Simulation summary

HgMn4Te4 (I4/mmm) by r2SCAN+rVV10 => ΔH_f -0.48 eV/atom
Ba2CrN3 (P-1) by r²SCAN => density 5.68 g/cc, atomization energy per atom 4.70 eV/atom
hexagonal ScPdTe3 (P-6m2, no. 187), spin-unpolarized by r2SCAN+rVV10 => V/N 26.9 Å³/atom
Pt3AgO (R-3m) by r²SCAN => density 16.30 g/cc, formation energy with respect to competing phases 286 meV per atom, atomization energy per atom 4.50 eV/atom, DOS(E_F) 0.69 per eV per atom
hexagonal Sr4O3 (P63/mmc, no. 194) by r²SCAN => density 4.45 g/cc, formation energy with respect to competing phases 158 meV per atom, atomization energy per atom 4.64 eV/atom, DOS(E_F) 0.28 per eV per atom
tetragonal FeY4As4O (I4mm, no. 107) by r2SCAN+rVV10 => ΔH_f -1.85 eV/atom
monoclinic Pb2Au4O10 (P2/c, no. 13) by r2SCAN+rVV10 => ΔH_f -0.41 eV/atom
orthorhombic Ti4GeSi7 (I212121, no. 24) by r²SCAN => bulk modulus B_0 146 GPa
AuGa2 (Fm-3m), (110) surface by r²SCAN => workfunction 4.41 eV
MgScCl4 (P3m1) by r2SCAN+rVV10 => density 2.65 g/cc, formation energy with respect to competing phases 6 meV per atom, atomization energy per atom 4.11 eV/atom
triclinic MoCrF7 (P-1, no. 2) by r2SCAN+U+rVV10 => ΔH_f -2.84 eV/atom
hexagonal NiMoP (P-62m, no. 189) by r²SCAN => centroid of the occupied nickel d states -2.90 eV
monoclinic La2SiO5 (lanthanum oxyorthosilicate) (C2/c, no. 15) by r²SCAN => ΔH_f -3.58 eV/atom
rhombohedral VTa2C2 (R-3m, no. 166) by r²SCAN => modulus of rigidity 172 GPa, Young's modulus 426 GPa
tetragonal GaMn2 (I4/mmm, no. 139) by r²SCAN => ΔH_f -0.14 eV/atom
hexagonal Tc4CN(0001) (P-6m2, no. 187) by r²SCAN => surface energy per unit area 1.88 J/m2
tetragonal Al2RhFe (I4/mmm, no. 139) by r²SCAN => V/N 12.9 Å³/atom
LiHoCdP2 (I-4m2) by r²SCAN => density 6.16 g/cc, formation energy with respect to competing phases 341 meV per atom, DOS(E_F) 0.17 per eV per atom
triclinic Hg2CaO3 (P-1, no. 2) by r²SCAN => density 7.98 g/cc, formation energy with respect to competing phases 28 meV per atom, atomization energy per atom 3.31 eV/atom
trigonal Li7O2 (P-3m1, no. 164) by r²SCAN (remark: the magnetic order is undecided) => maximum magnetic moment on an individual atom 0.02 μB, net magnetization 0.04 T, magnitude of the spin polarization at the Fermi level 8 %
trigonal Pt3C (P-3m1, no. 164) by r²SCAN => ΔH_f 0.12 eV/atom
cubic Cs2S (caesium sulfide) (Fm-3m, no. 225) by HSE06 => calculated direct gap E_g^dir 3.47 eV
monoclinic ZrCuLaN2 (P21/m, no. 11), spin-unpolarized by r²SCAN => density 7.51 g/cc, atomization energy per atom 5.99 eV/atom, DOS(E_F) 0.274 per eV per atom
triclinic AgMg2P2O8 (P-1, no. 2) by r²SCAN => bulk modulus B_0 85 GPa
In4As2S3 (P1) by r2SCAN+rVV10 => density 4.85 g/cc, formation energy with respect to competing phases 37 meV per atom, atomization energy per atom 3.43 eV/atom
monoclinic Ti2O3 (titanium sesquioxide) (C2/c, no. 15), double counting: following, bands: r2scan, kelvin: 600 by r2SCAN+DMFT at 600 K => fractional character of one magnetic ion type at the poorer band-gap edge from DMFT 0.00 %
monoclinic RuFeSr2O6 (C2/m, no. 12) by r²SCAN => net magnetization 0.00 μB/atom
orthorhombic LiO2 (lithium superoxide) (Pbca, no. 61) by r²SCAN (remark: the magnetic order is undecided) => maximum magnetic moment on an individual atom 0.31 μB, net magnetization 0.00 T, energy of the lowest non-ferromagnetic order relative to the ferromagnetic state 0.0 meV per magnetic atom
Mo2CoSn (P3) by r²SCAN => maximum magnetic moment on an individual atom 2.01 μB, magnitude of the spin polarization at the Fermi level 23 %
triclinic Pt2BaO5 (P-1, no. 2) by r²SCAN => calculated direct gap E_g^dir 0.96 eV
orthorhombic Fe4MnC3 (Cmcm, no. 63), double counting: fixed, bands: pbesol, kelvin: 600 by PBEsol+DMFT at 600 K with a fixed double counting => magnetic-ion character at the poorer band edge in DMFT, set to 0 if gapless or if a wide band determines the gap 0.00 %
tetragonal Fe2O5P (P4122, no. 91) by r2SCAN+U => net magnetization 0.00 μB/atom